Calculated properties

r2SCAN meta-GGA gives Hf2CrPt (space group P4/mmm) a bulk modulus of 162 GPa.
DFT (PBEsol) predicts that InAlPSb (space group P3m1) (on the lattice of InGaPSb) has a bulk modulus of 62 GPa.
MACE-MPA-0 (machine-learned potential) predicts that ZrNb2SiC4 (space group P3m1) has a bulk modulus of 160 GPa.
PBEsol+D3 predicts that bcc Rb has a bulk modulus of 4 GPa. As measured, Rb (Im-3m) has a bulk modulus of 2.6 GPa (cubic, 298 K).
r2SCAN meta-GGA predicts that AgPd2Zn (space group P4/mmm) (Cmmm starting structure) has a bulk modulus of 148 GPa.
GAM gives Ga2InAs2Sb (space group P3m1) (remark: doubtful: differences from other cells or methods may come from unequal k-meshes, smearings or other settings) a bulk modulus of 41 GPa.
HSE06 hybrid DFT predicts that V2CTe (space group P63/mmc) has a bulk modulus of 161 GPa.
PET-OMat-S (machine-learned potential) gives La4GeP2Se (space group Imma) a bulk modulus of 64 GPa.